DFT (PBEsol) gives HfZr3Cu2 (space group P2/m) (+4.5% shear strain between [001] and [010]) a density of states within about 0.4 eV of the Fermi level of 0.698 states/eV per atom.